BaPtGe in P213, (110) surface by DFT-r2SCAN (remark: on (110), next to Ba, Ge and Pt) -> H₂ dissociation barrier relative to the adsorbed molecule at the r2SCAN level 0.25 eV, r²SCAN barrier height Eb for dissociative chemisorption of gaseous H₂ 0.17 eV, r2SCAN energy of H₂ fragments coadsorbed on neighboring sites -0.56 eV, TS energy for H₂ bond scission calculated with the r2SCAN meta-GGA 0.17 eV
Ra₈HfTi₇O₂₄ in No. 107 by DFT-r2SCAN -> formation enthalpy -3.3 eV atom⁻¹
AgCu₂TaS₄ in No. 111 by DFT-HSE06 -> atomic volume 24 Å^3/atom
SrZnO₂ in No. 62 by r2SCAN+rVV10 -> density ρ 5.65 g/cm³, energy above the convex hull of competing phases -14 meV atom⁻¹, cohesive energy Ec 4.69 eV atom⁻¹
MgCN₂ in No. 166 by DFT-HSE06 (remark: or more) -> minimum vertical separation between the two lowest conduction bands near the CBM (HSE06) 3 eV
Ba₂₄TiNb₁₅O₆₄ in No. 160 by DFT-r2SCAN -> formation enthalpy -3.1 eV atom⁻¹
LaAg₂Cd(3 3 1) slab in No. 225 by DFT-r2SCAN -> surface energy σ 0.9 J/m2
Y12In11SbS36 in Pm by HSE06+D3 -> total magnetic moment per atom 0.0 Bohr magnetons per atom